{"compound": "NbB6", "space_group": "Pm-3m, no. 221", "method": "DFT-PBE", "volumetric mass density [g/cc]": 3.87, "energy relative to competing phases [meV per atom]": 689, "E_coh [eV per atom]": 5.98, "total DOS at the Fermi energy [per eV per atom]": 0.42}
{"compound": "Li2MgCr2O8", "space_group": "P-3", "method": "DFT (r2SCAN)", "volumetric mass density [g/cc]": 2.77, "energy relative to competing phases [meV per atom]": 12, "E_coh [eV per atom]": 4.85}
{"compound": "ScPt2Al", "space_group": "Pnma, no. 62", "method": "DFT (r2SCAN)", "volumetric mass density [g/cc]": 11.43, "E_coh [eV per atom]": 5.92, "total DOS at the Fermi energy [per eV per atom]": 0.457}
{"compound": "Na2Li3B5O10", "space_group": "P21/c, no. 14", "method": "DFT (r2SCAN)", "volumetric mass density [g/cc]": 2.41, "energy relative to competing phases [meV per atom]": 27, "E_coh [eV per atom]": 5.80}